Computed values

Calculations on Cr2F5 (No. 15) with r2SCAN+rVV10 yield a heat of formation of -2.94 eV atom⁻¹.

With DFT (r2SCAN), we obtain for Nd5Ga3 (I4/mcm) (remark: 4f moments left out; the magnetic order is undecided) a magnetization M of 0.15 μB per atom.

With DFT (r2SCAN), we obtain for HgCd2O3 (No. 166) an average volume per atom of 15.1 Å³ per atom.

With DFT (r2SCAN), we obtain for a neutral Fe vacancy (VFe) in Ta2MnFe3 (No. 194) (Fe-rich) an energy of formation of 2.33 eV.

Calculations on the (20-21) surface of YbAgGe (P-62m) with DFT (r2SCAN) yield a surface energy γ of 1.10 J/m².

With DFT (r2SCAN), we obtain for NbPt6Cd (No. 123) a magnetization M of 0.00 μB per atom.

Calculations on Ba2WO5 (No. 62) with DFT (r2SCAN) yield a heat of formation of -2.95 eV atom⁻¹.

Calculations on the (110) facet of B2 TiFe with DFT (r2SCAN) (remark: on (110), next to Fe and Ti) yield a r²SCAN co-adsorption energy of adjacent H2O fragments of -3.49 eV.

With r2SCAN+D4, we obtain for 2H-TaS2 (No. 194) (no spin) a calculated density of 6.90 g/cm³ and a DOS at EF of 0.762 per eV per atom. Experiment gives TaS2 (hexagonal, P63/mmc) a density of 6.86 g/cm³.

With DFT (r2SCAN), we obtain for NpNiGa5 (P4/mmm) a calculated density of 8.85 g/cm³, an energy above the convex hull of competing phases of -1 meV/atom, a cohesive energy Ec of 3.75 eV atom⁻¹ and a DOS at EF of 0.33 per eV per atom.

With DFT (r2SCAN), we obtain for HfMnSi2 (No. 1) (no spin) a calculated density of 8.58 g/cm³, a cohesive energy Ec of 5.24 eV atom⁻¹ and a DOS at EF of 0.681 per eV per atom.

With r2SCAN+rVV10, we obtain for a neutral Ga vacancy (VGa) in HgGa4Sb4Te (No. 160) a change in net spin moment caused by a single vacancy of 0.00 μ_B.

Calculations on the (120) surface of TlO(OH) (Pmn21) with DFT (r2SCAN) yield a surface energy γ of 0.68 J/m².

With DFT (r2SCAN), we obtain for a neutral Mn vacancy in MnPd2Cd (I4/mmm) (Mn-rich) an energy of formation of 1.44 eV.

Calculations on the (100) facet of Hf4BC3 (No. 221) (slab: large) with DFT (r2SCAN) yield a CO adsorption energy using the regularized-restored SCAN (r²SCAN) functional of -2.59 eV.

Calculations on the (112) facet of ZrNbSb (No. 62) with DFT (r2SCAN) yield a surface energy γ of 1.58 J/m².